Crystal; Space group; System; Theory; Calculated band gap [eV]
monoclinic Sc₂Te₃ (scandium(III) telluride); C2/c; under an applied pressure of 2 GPa; HSE06 hybrid DFT; 0.36
HgZn3Se4; Amm2; -; TASK; 1.65
cubic AgMg₄Sc₃; Im-3m; -; HSE06 hybrid DFT; 0.00
CuC2NH2I; P-1; -; PBEsol+D3; 0.77